Within r2SCAN, HfMoMnCo₃Zn₂ (Pmm2) is found to have a maximum local moment m_max of 3.11 μB, a magnetization of 0.15 T, a magnitude of the spin polarization at the Fermi level of 41 % and a ferromagnetic stabilization energy relative to the lowest competing magnetic order of -64.8 meV per magnetic atom. Within r2SCAN, U3Si (I4/mmm) (remark: the magnetic order is undecided) is found to have a maximum local moment m_max of 0.63 μB, a magnetization of 0.25 T, a magnitude of the spin polarization at the Fermi level of 33 % and a ferromagnetic stabilization energy relative to the lowest competing magnetic order of 3 meV per magnetic atom.